First-principles data

[rev-vdW-DF2 + harmonic transition-state theory] diffusion of subsurface H toward the Ru(0001) surface, the most weakly bound atom of an adsorbed layer of 10.5 H atoms/nm² (6 per cell), with the others left on the surface, from its most stable site up to 2.15 Å deep to that on the surface, no tunneling (remark: not checked against measurements; rough, as the saddle is mainly a motion of other atoms; the saddle leads to a state with another adatom moved): log10 of the rate constant in s⁻¹ (200 °C) = 12.8, log10 of the rate constant in s⁻¹ (300 °C) = 12.9, log10 of the rate constant in s⁻¹ (400 °C) = 12.9
[r2SCAN ΔSCF on r2SCAN+rVV10 geometries] bare TiN (100) substrate, O atom (bonded to C, and to Ti of the surface; O-C 1.17 Å, O-surface Ti 2.50 Å) of intact adsorbed tricarbonyl(2,3-dimethylbutadiene)ruthenium, adsorbed at a surface density of 0.86 × 10¹⁴ per cm² (remark: not checked against measurements): core-level O 1s binding-energy shift (relative to O bonded to C in gaseous Ru(dmbd)(CO)3, after adding the adsorbate-free surface's work function) = -3.01 eV, initial-state part of the O 1s shift (relative to O bonded to C in gaseous Ru(dmbd)(CO)3, after adding the adsorbate-free surface's work function) = -0.71 eV, final-state (screening) part of the O 1s shift (relative to O bonded to C in gaseous Ru(dmbd)(CO)3, after adding the adsorbate-free surface's work function) = -2.30 eV
[DFT-HSE06] wurtzite AlN (P63mc), B on Al's site next to a vacancy of Al, in its lowest form at each charge (remark: not checked against measurements): transition level above valence band (-1/-2) = 2.40 eV, pressure coefficient of the transition level's height above the valence band (-1/-2) = 11 meV/GPa, pressure coefficient of the transition level's depth below the conduction band (-1/-2) = 32 meV/GPa
[harmonic transition-state theory on rev-vdW-DF2] MoO₂Br₂(ads) → MoO₂Br(ads) + Br(ads) on Mo(110) at a C₂H₅ precoverage of 3.6 nm⁻², in-plane cell area 1.12 nm² (remark: this method missed its lab check on clean surfaces' barriers; the barrier may be too high, as the path starts above the reactants' lowest state; the saddle has no imaginary mode on a rigid slab; the layer rearranges into a higher form than its reference, and a lower one may exist; may be too fast, as any rise to the separated fragments isn't counted): log10 of the reaction probability per collision from the gas (300 °C, if the layer doesn't block it) = 0.0
[PBE0-D3(BJ)] gas-phase reaction Nb(OEt)5 + NH3 → Nb(NH2)(OEt)4 + EtOH (remark: not checked against measurements; the saddle lies below the separated products; the barrier from the reactants' complex may be much higher): activation enthalpy at 298 K (one step, from separated reactants) = 12.3 kJ/mol, activation entropy at 298 K and 1 bar (one step, from separated reactants) = -165 J/(mol K)
[DFT-r2SCAN] one H atom captured in an O vacancy in a-InGaZnO_x (In:Ga:Zn = 1:1:2) (remark: a learned potential made the glass; not checked against measurements; leaves out levels buried in the valence band; some of its traps are shallow in r2SCAN, and may ionise in a larger cell): standard deviation over sites of the filled Kohn-Sham defect level (charge -1) = 0.28 eV
[PBEsol + Boltzmann transport with a constant mean free path] hexagonal Hf₅Sn₃ (P6₃/mcm), DFT-r2SCAN optimised crystal structure (remark: not checked against measurements): transverse orbital magnetoresistance Δρ/ρ (averaged over three axes, with field times mean free path at 100 T nm) = 2.6 %, transverse orbital magnetoresistance Δρ/ρ (averaged over three axes, with field times mean free path at 1000 T nm) = 49 %, longitudinal orbital magnetoresistance Δρ/ρ (averaged over three axes, with field times mean free path at 100 T nm) = 1.1 %, longitudinal orbital magnetoresistance Δρ/ρ (averaged over three axes, with field times mean free path at 1000 T nm) = 17 %
[DFT-HSE06] O vacancy near the amorphous Al₂O₃/amorphous InGa₃Zn₂O₈ interface, at a depth of 1.1 Å in amorphous InGa₃Zn₂O₈ from interface 1 (remark: one site in one model; one charge is only metastable; the glass itself may hold the carrier; a lower structure may be missing; this method missed its lab check): transition level above valence band of amorphous InGa3Zn2O8 (+2/0) = 3.54 eV
[RPBE//r2SCAN+rVV10] α-quartz SiO₂(0001) with a geminal silanol density of 9.7 nm⁻², etch step (*O)2Si(OH)2 + H3PO4(g) → (*O)Si(OH)2(OPO(OH)2) + *OH (H3PO4 breaking the Si-O back bond), simulation cell of 1.44 nm² (remark: not checked against measurements): adsorption energy before reaction (negative if bound) = -0.37 eV, reaction energy (from the separated reactants to the product) = 1.09 eV, reaction energy (from the separated reactants to the product, at the best site found) = 0.40 eV
[LAK + Boltzmann transport with a constant relaxation time] orthorhombic Hf₂Ni₃Si₄ (Cmce), DFT-r2SCAN optimised structure, a0 < c0 < b0 (remark: the same calculation in r2SCAN missed its lab check on Hall coefficients for a constant mean free path; a component's sign depends on the scattering that is assumed; so anisotropic that a polycrystal's value can lie far from the mean): ordinary weak-field Hall coefficient at 295 K (negative if electron-like) (field along a) = 14.8 ×10⁻¹⁰ m³/C, ordinary weak-field Hall coefficient at 295 K (negative if electron-like) (field along b) = 3.20 ×10⁻¹⁰ m³/C, ordinary weak-field Hall coefficient at 295 K (negative if electron-like) (field along c) = 1.46 ×10⁻¹⁰ m³/C, ordinary weak-field Hall coefficient at 295 K (negative if electron-like) (averaged over directions) = 6.47 ×10⁻¹⁰ m³/C
[optB88-vdW//rev-vdW-DF2] the reaction SiH2Cl* → SiHCl* + H* on Sc/Si-terminated ScSi(010) (axes c < a < b) (remark: the same calculation in rev-vdW-DF2 missed its lab check; no saddle, as the path falls straight to the products; the top lies below the separated reactants or products): energy of the proposed path's top above the adsorbed reactant = 0.15 eV
[r2SCAN + Landauer transport] contact between two (111) faces of Al₃Sc in the L12 structure with 8.1 sulfur atoms per square nanometer in between, stacking from bottom to top, close-packed rows parallel, leads aligned (remark: this method missed its lab check on sharp joins of pure metals; an idealized interface): specific resistance = 2.30 fΩ m², mean electron reflection probability = 55.3 %, Landauer conductance per area = 0.2410 ×10¹⁵ S/m²